First-principles data

[r2SCAN-D4//ωB97X-D3(BJ)] gas-phase DEA reaction NbI2 + e⁻ → NbI⁻ + I (remark: not checked against measurements; a ground state's spin is unsure): 0 K thermochemical limit for the reaction = 2.10 eV
[B2GP-PLYP-D3(BJ)//ωB97X-D3(BJ)] gas-phase ion-pair formation e⁻ + Hf(CH2tBu)Cl3 → HfCl3⁻ + CH2tBu⁺ (rearranged) + e⁻ (remark: not checked against measurements): 0 K thermochemical limit for the reaction = 8.44 eV
[PBE0-D3(BJ)//ωB97X-D3(BJ)] gas-phase dissociative electron attachment e⁻ + ZnEt(SMe) → ZnEt + SMe⁻ (remark: not checked against measurements): 0 K thermochemical limit for the reaction = 1.55 eV
[r2SCAN-D4//ωB97X-D3(BJ)] the gas-phase dissociative electron attachment e⁻ + GeF4(NHMe2) → GeF3(NHMe2)⁻ (as loosely held pieces) + F (remark: not checked against measurements): 0 K thermochemical limit for the reaction = 2.17 eV
[CCSD(T)//ωB97X-D3(BJ)] gas-phase ion-pair formation e⁻ + CH2=CMeCOOMe → CH3OC(O)CCH2⁺ (rearranged) + CH3⁻ + e⁻, parent molecule: methyl methacrylate (remark: not checked against measurements): 0 K thermochemical limit for the reaction = 12.47 eV
[B2GP-PLYP-D3(BJ)//ωB97X-D3(BJ)] EI fragmentation PbBr + e⁻ → Br⁺ + Pb + 2e⁻ in the gas phase (remark: not checked against measurements; an atom's spin-orbit lowering may be too small): 0 K thermochemical limit for the reaction = 14.55 eV
[ωB97M-V//ωB97X-D3(BJ)] gas-phase dissociative ionization e⁻ + InMe(OAc) → In(OAc)⁺ + CH3 + 2 e⁻ (remark: not checked against measurements): 0 K thermochemical limit for the reaction = 9.55 eV
[CCSD(T)//ωB97X-D3(BJ)] gas-phase EI fragmentation WO2F2 + e⁻ → [WO2F]⁺ + F + 2e⁻ (remark: not checked against measurements): 0 K thermochemical limit for the reaction = 15.73 eV